DFT results

A neutral missing La atom (VLa) in hexagonal LaAg<sub>3</sub>In<sub>2</sub> [P6<sub>3</sub>/mmc, #194] (36-atom simulation cell, with respect to the elemental phases) was studied in vdW-DF2 (remark: doubtful: it includes the strain energy of another functional's geometry), where its ΔE<sub>f</sub> equals 1.34 eV.